First-principles data

* alpha-aluminum oxide, Te_O, M_tot = 0 μ_B at q = +4, M_tot = 1 μ_B at q = +3: DD-r2SCAN (remark: it has rearranged away from the named sites; one charge is never the lowest (negative U); an unsure charge correction; such barriers missed their lab check, and real ones can be far lower) Marcus electron-capture barrier, q = +4 2.43 eV, classical hole capture barrier at charge +3 from the configuration coordinate diagram 1.40 eV, Marcus activation energy for hole capture by the defect in charge state +3 1.11 eV